| compound | space group | case | theory | remark | result |
|---|---|---|---|---|---|
| AuSn4Sb3 | Pmn21 | (110) surface, 12.0 Å film | DFT-r2SCAN | - | mean nearest-neighbour distance 2.714 Å; film thickness (nucleus to nucleus) 11.20 Å; shortest interatomic distance d_min 2.611 Å |
| LaAu2Zn2 | I4/mmm | (100) surface, 8.2 Å film | DFT-r2SCAN | - | mean nearest-neighbour distance 2.710 Å; film thickness (nucleus to nucleus) 6.156 Å; shortest interatomic distance d_min 2.580 Å |
| intermetallic Sr2RhGa6(10-10) surface | P-3m1, #164 | 20.8-Å-thick slab | DFT-PBEsol | - | mean nearest-neighbour distance 2.686 Å; film thickness (nucleus to nucleus) 19.40 Å; shortest interatomic distance d_min 2.503 Å |
| intermetallic HfTiMnRh(110) surface | P4mm, #99 | 10.9-Å-thick slab | DFT-r2SCAN | doubtful | mean nearest-neighbour distance 2.613 Å; film thickness (nucleus to nucleus) 9.139 Å; shortest interatomic distance d_min 2.526 Å |
| BeAg2SnSe4 (beryllium silver tin selenide) | I-4, #82 | (100) face, 14.7-Å-thick slab | DFT-r2SCAN | - | mean nearest-neighbour distance 2.382 Å; film thickness (nucleus to nucleus) 15.19 Å; shortest interatomic distance d_min 2.189 Å |
| intermetallic La2Ni2Ga(010) surface | C2/c, #15 | 11.0-Å-thick slab | DFT-r2SCAN | - | mean nearest-neighbour distance 2.607 Å; film thickness (nucleus to nucleus) 9.833 Å; shortest interatomic distance d_min 2.332 Å |
| K3NbSe2Te2(110) surface | Fmm2, #42 | 20.2-Å-thick slab | DFT-HSE06 | - | mean nearest-neighbour distance 2.797 Å; film thickness (nucleus to nucleus) 19.34 Å; shortest interatomic distance d_min 2.353 Å |
| intermetallic FeCoPt2(100) surface | I4/mmm, #139 | 9.4-Å-thick slab | DFT-PBEsol | - | mean nearest-neighbour distance 2.581 Å; film thickness (nucleus to nucleus) 7.491 Å; shortest interatomic distance d_min 2.522 Å |
| Ba3Lu2O6 (barium lutetium oxide) | I4/mmm, #139 | (101) face, 12.6-Å-thick slab | DFT-HSE06 | - | mean nearest-neighbour distance 2.248 Å; film thickness (nucleus to nucleus) 12.03 Å; shortest interatomic distance d_min 2.053 Å |
| Nb4N5 | I4/m | (100) surface, 13.7 Å film | DFT-r2SCAN | - | mean nearest-neighbour distance 2.059 Å; film thickness (nucleus to nucleus) 13.21 Å; shortest interatomic distance d_min 1.915 Å |
| Hf2As (hafnium arsenide) | P-62m, #189 | (10-10) face, 12.5-Å-thick slab | DFT-r2SCAN | - | mean nearest-neighbour distance 2.730 Å; film thickness (nucleus to nucleus) 10.93 Å; shortest interatomic distance d_min 2.651 Å |
| CuHg2InSe4 (copper mercury indium selenide) | Cm, #8 | (010) face, 10.5-Å-thick slab | DFT-r2SCAN | - | mean nearest-neighbour distance 2.495 Å; film thickness (nucleus to nucleus) 9.132 Å; shortest interatomic distance d_min 2.339 Å |
| Al3BN2P2 | P3m1 | (11-20) surface, 8.2 Å film | DFT-r2SCAN | - | mean nearest-neighbour distance 1.843 Å; film thickness (nucleus to nucleus) 8.110 Å; shortest interatomic distance d_min 1.404 Å |
| ScMnGe | P-62m | (10-10) surface, 5.6 Å film | DFT-PBEsol | - | mean nearest-neighbour distance 2.551 Å; film thickness (nucleus to nucleus) 4.510 Å; shortest interatomic distance d_min 2.450 Å |
| HfTi2VSe8 (hafnium titanium vanadium selenide) | P2/m, #10 | two-dimensional (2D) nanosheet, 2L | r2SCAN+D3(BJ) | - | mean nearest-neighbour distance 2.546 Å; distance between the outermost atomic planes 9.247 Å; mean interlayer spacing ⟨d⟩ 6.127 Å |
| Ba2Cu3O5 | Cmmm | (100) surface, 7.9 Å film | DFT-r2SCAN | - | mean nearest-neighbour distance 2.005 Å; film thickness (nucleus to nucleus) 6.424 Å; shortest interatomic distance d_min 1.796 Å |
| intermetallic ZrPd2Cu(100) surface | Pmmn, #59 | 4.6-Å-thick slab | DFT-r2SCAN | - | mean nearest-neighbour distance 2.620 Å; film thickness (nucleus to nucleus) 2.934 Å; shortest interatomic distance d_min 2.582 Å |
| Hf4S (hafnium sulfide) | P2/c, #13 | (001) face, 11.4-Å-thick slab | DFT-r2SCAN | - | mean nearest-neighbour distance 2.509 Å; film thickness (nucleus to nucleus) 9.809 Å; shortest interatomic distance d_min 2.467 Å |
| PbSnSe2 (lead tin selenide) | R3m, #160 | two-dimensional (2D) nanosheet, 1 ML | r2SCAN+rVV10 | - | mean nearest-neighbour distance 2.755 Å; distance between the outermost atomic planes 6.185 Å; length of lattice vector a 3.957 Å |
| V2SiN2S2 | P-6m2 | (11-20) surface, 4.5 Å film | DFT-r2SCAN | - | mean nearest-neighbour distance 1.965 Å; film thickness (nucleus to nucleus) 4.870 Å; shortest interatomic distance d_min 1.659 Å |
| BaSrBiAt(11-20) surface | R3m, #160 | 10.0-Å-thick slab | DFT-HSE06 | - | mean nearest-neighbour distance 3.355 Å; film thickness (nucleus to nucleus) 7.886 Å; shortest interatomic distance d_min 3.242 Å |
| hexagonal tantalum diboride(10-11) surface | - | 16.6-Å-thick slab | DFT-r2SCAN | - | mean nearest-neighbour distance 1.969 Å; film thickness (nucleus to nucleus) 15.20 Å; shortest interatomic distance d_min 1.690 Å |
| intermetallic TiNi2Al5 | - | thin film exposing the (100) face, ~8 Å thick, indexed on the ordered crystal's axes, outermost Al replaced by Ru | DFT-PBEsol | - | mean nearest-neighbour distance 2.420 Å; distance between the outermost atomic planes 5.859 Å; distance from a substituted site to the nearest host atom in the film 2.466 Å |
| D023 ZrAl3 | I4/mmm | (100) surface, 8.0 Å film | DFT-r2SCAN | - | mean nearest-neighbour distance 2.819 Å; film thickness (nucleus to nucleus) 6.285 Å; shortest interatomic distance d_min 2.776 Å |
| MnFe2Ni3 | P4/mmm | (101) surface, 4.8 Å film | DFT-PBEsol | - | mean nearest-neighbour distance 2.394 Å; film thickness (nucleus to nucleus) 4.041 Å; shortest interatomic distance d_min 2.382 Å |
| K4ThO4 (potassium thorium oxide) | C2/m, #12 | (010) face, 5.6-Å-thick slab | DFT-HSE06 | - | mean nearest-neighbour distance 2.361 Å; film thickness (nucleus to nucleus) 4.225 Å; shortest interatomic distance d_min 2.088 Å |
| Ti5InBi2 | I4/mcm | (101) surface, 12.0 Å film | DFT-r2SCAN | - | mean nearest-neighbour distance 2.805 Å; film thickness (nucleus to nucleus) 10.60 Å; shortest interatomic distance d_min 2.691 Å |
| ordered BeSn0.5Si0.5P2(100) surface | I-4, #82 | 10.5-Å-thick slab | DFT-r2SCAN | - | mean nearest-neighbour distance 2.207 Å; film thickness (nucleus to nucleus) 9.797 Å; shortest interatomic distance d_min 2.105 Å |
| Ca4S3 (calcium sulfide) | R-3m, #166 | (10-11) face, 3.4-Å-thick slab | DFT-r2SCAN | - | mean nearest-neighbour distance 2.730 Å; film thickness (nucleus to nucleus) 2.299 Å; shortest interatomic distance d_min 2.659 Å |
| HfTi2N2 (hafnium titanium nitride) | Immm, #71 | (100) face, 6.2-Å-thick slab | DFT-r2SCAN | - | mean nearest-neighbour distance 2.055 Å; film thickness (nucleus to nucleus) 4.599 Å; shortest interatomic distance d_min 2.009 Å |
| Ti6Bi2N | P-3m1 | (0001) surface, 9.6 Å film | DFT-r2SCAN | - | mean nearest-neighbour distance 2.263 Å; film thickness (nucleus to nucleus) 7.880 Å; shortest interatomic distance d_min 2.045 Å |
| CaZnSn | F-43m | (110) surface, 7.0 Å film | DFT-r2SCAN | - | mean nearest-neighbour distance 2.789 Å; film thickness (nucleus to nucleus) 6.071 Å; shortest interatomic distance d_min 2.579 Å |